## C1 Co1 Sc1 (No. 131), collinear AFM, moments changing sign from one (110) plane to the next
r2SCAN+SOC results
mean density of states in a window of roughly ±0.4 eV centred on E_F: 0.449 states/eV per atom
maximum magnitude of the site-projected orbital moment: 0.039 μB

## Nb1 Se1 Te3 W1 (No. 156), +1.5% [1-100]/[11-20] shear strain
TM results
mean density of states in a window of roughly ±0.4 eV centred on E_F: 0.496 states/eV per atom

## Al6 As3 Ga1 N4 (No. 160)
BEEF-vdW results
mean density of states in a window of roughly ±0.4 eV centred on E_F: 0.122 states/eV per atom

## Fe4 Ga1 Zn1 (No. 12), magnetic ordering: 120° spiral
PBEsol results
mean density of states in a window of roughly ±0.4 eV centred on E_F: 0.954 states/eV per atom
largest atomic spin magnetic moment: 2.060 μB
energy referenced to the calculation started from parallel spins: 157.0 meV per Fe atom

## FeCoAl2 (I4/mmm)
HSE06 results
mean density of states in a window of roughly ±0.4 eV centred on E_F: 0.300 states/eV per atom

## C2 Ge1 Si4 (No. 160), +1.5% biaxial strain parallel to (0001), zero out-of-plane strain
PBEsol results
mean density of states in a window of roughly ±0.4 eV centred on E_F: 0.199 states/eV per atom
strain-induced change in total energy: 3.752 meV per atom
mean biaxial stress (tension positive): 2.986 GPa

## Pb2 Sc6 Sn1 Zn6 (No. 12), under 9 GPa pressure
r2SCAN results
mean density of states in a window of roughly ±0.4 eV centred on E_F: 0.660 states/eV per atom

## Co4 Ge1 Pd4 Si3 (No. 107), cell parameters taken from Pd4Pt4Si3Ge
r2SCAN results
mean density of states in a window of roughly ±0.4 eV centred on E_F: 0.575 states/eV per atom
spin polarization near the Fermi level: -63.09 %
largest atomic spin magnetic moment: 1.206 μB